First-principles data

Compound, Case, Theory, Remark, Theoretical Δ(EC − EV) of the pristine host with the same density n of jellium-compensated electrons [eV]
F-43m GaP host with tin incorporated at 3.12% of the gallium lattice positions (7.7×10²⁰ cm⁻³), "periodically repeated neutral dopants, lattice constants fixed at the undoped r2SCAN values, no SOC", LAK on r2SCAN geometries, the same calculation in HSE06 missed its lab check, 0.000